Calculated properties

- an adatom of Cl on the S face on free-standing monolayer MoSSe (Janus 2H): DFT-HSE06 stable charge state at midgap Fermi level 0.00 e, q_max (stable charge states) 1 e, minimum stable charge state -1 e
- interstitial H in amorphous In-Ga oxide (In:Ga = 2:1), 180-atom sample no. 2: HISS + transition-state theory with r2SCAN prefactors (remark: a learned potential made the glass; the activation energy is too high, to judge by measurements) log10 of the Arrhenius prefactor of the diffusivity in cm²/s for charge +1 between 100 and 400 °C -1.5
- low-cristobalite SiO2(101) (single-silanol coverage: 4.9 nm⁻²), band of the symmetric C-H stretch of CH3 bonded to Si (3 modes per cell) at the reacting site before the step O-SiMe3* + BCl3 → O-BCl2* + SiMe3Cl (earlier: SiMe3(NMe2) binds at O-H and loses NMe2 as HNMe2), 1.6 nm² cell: DFT-PBEsol (remark: not checked against measurements) IIR per cell (E ⊥ surface) 1.6 km/mol
- amorphous In-Zn-O with In:Zn = 5:1, O atom (of a hydroxyl; neighbours Zn at 2.18 Å (which has 5 O), In at 2.27 Å (6 O), In at 2.37 Å (6 O); H at 0.970 Å; 0.97 Å from the defect) at interstitial H (charge -1; as a hydroxyl; nearest metals In at 2.4 Å, Zn at 2.5 Å, In at 2.7 Å, In at 2.9 Å and In at 2.9 Å): LAK ΔSCF on r2SCAN geometries (remark: a learned potential made the glass; it may ionize in a larger cell; metals trap two of the electrons, and in HSE06 such forms are almost never as stable as charge +1; without the cell's charged background, about 0.2 eV higher per unit of positive charge) XPS chemical shift ΔEb of the O 1s level relative to its mean in the defect-free film 1.44 eV
- SiH3SiH2SiH2/NiSi(111) (Ni/Si termination, acac precoverage 1.9 × 10¹⁴ cm⁻²), 1.54 nm² cell, acac: acetylacetonate: rev-vdW-DF2 (remark: this method missed its lab check on clean surfaces; the clean surface's cell may differ in width) weakening of adsorption relative to the clean surface (positive if weaker) 0.13 eV
- decomposition of surface-bound SiBrI2 to surface-bound SiI2 and Br on Si-terminated ZrSi2(021) (c < a < b): RPBE//rev-vdW-DF2 barrier height from the adsorbed reactant to the transition state 0.37 eV
- polar o-phase (Pca21) ZrO2 (111) film with 6 layers of metal ions and vacuum on both sides, polar axis c, with 1 × (OH⁻ added on the positive face and H⁺ added on the negative face), doped with 1 Ti for Zr per 46 Å² cell, dopants in the outermost cation layer at the polarization's positive face: r2SCAN+rVV10 (remark: this method missed its lab check) Ti segregation energy relative to the film centre (negative if favourable) -0.340 eV per Ti
- single hafnium atom on the (100) face of iron: r2SCAN+rVV10 (remark: this method missed its lab check on barriers) adatom migration barrier for hopping in the most favorable direction 0.426 eV, activation barrier for atomic exchange between the adatom and the surface layer 0.834 eV
- GaN, (As_N + Cd_Ga) complex, charge 0, spin 1/2, about Cs symmetry: DD-PBE0 on HSE06 geometries integrated spin density summed over all As sites 0.47 electrons, integrated spin density summed over all Cd sites 0.10 electrons, integrated spin density summed over all Ga sites 0.04 electrons, integrated spin density summed over all N sites 0.39 electrons
- the reaction 2 Al(CH3CH(CH2)CH3)3(g) + 1/2 [RhCl(PF3)2]2(g) → RhAl(s) + Al(CH3CH(CH2)CH3)2Cl(g) + 4 CH3C(CH2)CH3(g) + 2 PF3(g) + 2 H2(g): ωB97M-V with measured sublimation enthalpies and rev-vdW-DF2's formation energy of the solid (remark: this method missed its lab check) change in enthalpy on reaction, ΔH, at 298 K 0.06 eV
- hydrogenated amorphous carbon (a-C:H, 36 at.% H, C96H54 cell), reaction C=C + HCl → C(Cl)-CH of one molecule with one C=C bond, at one 1.34 Å bond picked for a low transition state, with the attacked C bonded to 3 C, and the double bond's other C to 1 H and 2 C at angles of 119° and 126° to the bond: r2SCAN+rVV10 (remark: this method missed its lab check on reaction energies; the glass is a bond-switching model) ΔE_rxn (vs. free molecule + empty glass, negative = favourable) -0.57 eV
- a-Ga2O3, O atom (neighbours Ga at 1.83 Å (which has 4 O), Ga at 1.89 Å (4 O), Ga at 1.98 Å (5 O); 2.41 Å from the defect) at interstitial H (charge -1; as H on metal; nearest metals Ga at 1.6 Å, Ga at 1.8 Å, Ga at 3.3 Å, Ga at 3.3 Å and Ga at 3.4 Å): HSE06 ΔSCF on r2SCAN geometries (remark: not checked against measurements; a learned potential made the glass; usually not the lowest form at this charge; without the cell's charged background, about 0.2 eV higher per unit of positive charge) XPS chemical shift ΔEb of the O 1s level relative to its mean in the defect-free film -0.34 eV